optB88-vdW//r²SCAN+rVV10 run on bare W(110) slab, reaction [I]* + Hf(NMe2)4 → NMe2* + [I]Hf(NMe2)3 (Hf(NMe2)4 = tetrakis(dimethylamido)hafnium) at a full inhibitor layer of iodoethane (bound by EtI → C2H4* + I* + ½ H2; 2.7 per nm²), 1.48 nm² cell (remark: not checked against measurements; an unconfirmed saddle) finished: apparent activation energy relative to the separated reactants = 0.73 eV, activation barrier relative to the adsorbed state = 1.68 eV
rev-vdW-DF2//r²SCAN+rVV10 run on amorphous SiO₂ with 4.1×10¹⁴ OH/cm², reaction O-H* + Hf(NMe2)4 → O-Hf(NMe2)3* + HNMe2 (Hf(NMe2)4 = tetrakis(dimethylamido)hafnium) at a full inhibitor layer of methanesulfonic acid (bound by MeSO3H + OH* → CH3SO3* + H2O; 3.4 per nm²), less one molecule per cell,, 1.45 nm² cell (remark: not checked against measurements; an unconfirmed saddle; one patch of a glass that a learned potential made; the slab has a lower form) finished: apparent activation energy relative to the separated reactants = -0.60 eV, activation barrier relative to the adsorbed state = 0.06 eV
r²SCAN+rVV10 run on bare Mo(110) slab, reaction [C2H5O]* + Mo(CO)6 → [C2H5O]Mo(CO)5* + CO at a full inhibitor layer of ethanol (bound by EtOH → C2H5O* + ½ H2; 5.9 per nm²), 1.54 nm² cell (remark: not checked against measurements; the top may be a constrained point on the way into the layer) finished: apparent activation energy relative to the separated reactants = 1.37 eV
HSE06-D3(BJ)//r²SCAN+rVV10 run on amorphous Al₂O₃ with 7.2×10¹⁴ OH/cm², reaction AlMe3 → AlMe2* + Me* (AlMe3 = trimethylaluminium) at a full inhibitor layer of aniline (bound by aniline + OH* → C6H6N* + H2O; 4.5 per nm²), 1.11 nm² cell (remark: not checked against measurements; from a constrained structure, not a true saddle; one patch of a glass that a learned potential made; the slab has a lower form) finished: apparent activation energy relative to the separated reactants = 1.45 eV, activation barrier relative to the adsorbed state = 1.96 eV, ΔE‡ shift of the TS level by the inhibitor (inhibited − uninhibited, best site on each) = 2.78 eV